BaHfS3 in Pnma, at 300 K by r2SCAN meta-GGA → phonon frequency below which 50% of the heat is carried for a grain size of 100 nm 76 cm-1, phonon frequency below which 90% of the heat is carried for a grain size of 100 nm 143 cm-1
O3 Pt1 Zn1 in R-3, at a temperature of 600 K by r2SCAN meta-GGA → phonon frequency below which 50% of the heat is carried for a grain size of 100 nm 73 cm-1, phonon frequency below which 90% of the heat is carried for a grain size of 100 nm 189 cm-1
Mn1 Mo1 O6 Ta1 in P42nm, at a temperature of 600 K by r2SCAN+U → phonon frequency below which 50% of the heat is carried for a grain size of 100 nm 87 cm-1, phonon frequency below which 90% of the heat is carried for a grain size of 100 nm 263 cm-1
NiPS3 in C2/m, at 600 K by r2SCAN+rVV10 → phonon frequency below which 50% of the heat is carried for a grain size of 100 nm 69 cm-1, phonon frequency below which 90% of the heat is carried for a grain size of 100 nm 128 cm-1
La2 O7 Sc1 Ta1 in Imma, at a temperature of 300 K by r2SCAN meta-GGA → phonon frequency below which 50% of the heat is carried for a grain size of 100 nm 77 cm-1, phonon frequency below which 90% of the heat is carried for a grain size of 100 nm 343 cm-1
Al1 Be1 Ga1 Se4 in I-4, at a temperature of 300 K by r2SCAN meta-GGA → phonon frequency below which 50% of the heat is carried for a grain size of 100 nm 65 cm-1, phonon frequency below which 90% of the heat is carried for a grain size of 100 nm 127 cm-1
platinum diselenide (PtSe2) in R-3m, at a temperature of 300 K by r2SCAN+rVV10 → phonon frequency below which 50% of the heat is carried for a grain size of 100 nm 77 cm-1, phonon frequency below which 90% of the heat is carried for a grain size of 100 nm 136 cm-1
Te6 Zr5 in P-3m1, at a temperature of 300 K by r2SCAN+rVV10 → phonon frequency below which 50% of the heat is carried for a grain size of 100 nm 50 cm-1, phonon frequency below which 90% of the heat is carried for a grain size of 100 nm 112 cm-1
Ge2O3F2 in P-1, at 300 K by r2SCAN meta-GGA → phonon frequency below which 50% of the heat is carried for a grain size of 100 nm 109 cm-1, phonon frequency below which 90% of the heat is carried for a grain size of 100 nm 280 cm-1
M-fergusonite dysprosium tantalate, at a temperature of 600 K by r2SCAN meta-GGA → phonon frequency below which 50% of the heat is carried for a grain size of 100 nm 83 cm-1, phonon frequency below which 90% of the heat is carried for a grain size of 100 nm 412 cm-1
O6 Pd1 Te1 Ti1 in P-31c, at a temperature of 300 K by r2SCAN meta-GGA → phonon frequency below which 50% of the heat is carried for a grain size of 100 nm 83 cm-1, phonon frequency below which 90% of the heat is carried for a grain size of 100 nm 224 cm-1
Ca1 Hf1 O6 W1 in P-31c, at a temperature of 300 K by r2SCAN meta-GGA → phonon frequency below which 50% of the heat is carried for a grain size of 100 nm 80 cm-1, phonon frequency below which 90% of the heat is carried for a grain size of 100 nm 221 cm-1
olivine NaYGeO4, at a temperature of 300 K by r2SCAN meta-GGA → phonon frequency below which 50% of the heat is carried for a grain size of 100 nm 79 cm-1, phonon frequency below which 90% of the heat is carried for a grain size of 100 nm 190 cm-1
GaSe2 in P-1, at 600 K by r2SCAN+rVV10 → phonon frequency below which 50% of the heat is carried for a grain size of 100 nm 48 cm-1, phonon frequency below which 90% of the heat is carried for a grain size of 100 nm 113 cm-1
O12 Te1 Tl6 in R-3, at a temperature of 300 K by r2SCAN meta-GGA → phonon frequency below which 50% of the heat is carried for a grain size of 100 nm 46 cm-1, phonon frequency below which 90% of the heat is carried for a grain size of 100 nm 333 cm-1
Ba1 Ca1 F7 Ga1 in P2/c, at a temperature of 300 K by r2SCAN meta-GGA → phonon frequency below which 50% of the heat is carried for a grain size of 100 nm 47 cm-1, phonon frequency below which 90% of the heat is carried for a grain size of 100 nm 201 cm-1
MgCdTe2 in P-4m2, at 300 K by r2SCAN+rVV10 → phonon frequency below which 50% of the heat is carried for a grain size of 100 nm 37 cm-1, phonon frequency below which 90% of the heat is carried for a grain size of 100 nm 82 cm-1
As1 Cd1 Ge1 P1 Sn1 in P1, at a temperature of 300 K by r2SCAN meta-GGA → phonon frequency below which 50% of the heat is carried for a grain size of 100 nm 54 cm-1, phonon frequency below which 90% of the heat is carried for a grain size of 100 nm 106 cm-1
N6 Sc1 Y5 in C2/m, at a temperature of 300 K by r2SCAN meta-GGA → phonon frequency below which 50% of the heat is carried for a grain size of 100 nm 114 cm-1, phonon frequency below which 90% of the heat is carried for a grain size of 100 nm 292 cm-1
Mg2 Ni1 O3 in P-3m1, at a temperature of 600 K by r2SCAN+U → phonon frequency below which 50% of the heat is carried for a grain size of 100 nm 201 cm-1, phonon frequency below which 90% of the heat is carried for a grain size of 100 nm 410 cm-1
PbBi4Te7 in P-3m1, at 300 K by r2SCAN+rVV10 → phonon frequency below which 50% of the heat is carried for a grain size of 100 nm 32 cm-1, phonon frequency below which 90% of the heat is carried for a grain size of 100 nm 93 cm-1
Pr3WO6Cl3 in P63/m, at 300 K by r2SCAN meta-GGA → phonon frequency below which 50% of the heat is carried for a grain size of 100 nm 65 cm-1, phonon frequency below which 90% of the heat is carried for a grain size of 100 nm 274 cm-1
Ca5CoO6 in C2/m, at 300 K by r2SCAN+U → phonon frequency below which 50% of the heat is carried for a grain size of 100 nm 145 cm-1, phonon frequency below which 90% of the heat is carried for a grain size of 100 nm 369 cm-1
Mg3 Ni1 O4 in Cmmm, at a temperature of 300 K by r2SCAN+U → phonon frequency below which 50% of the heat is carried for a grain size of 100 nm 213 cm-1, phonon frequency below which 90% of the heat is carried for a grain size of 100 nm 414 cm-1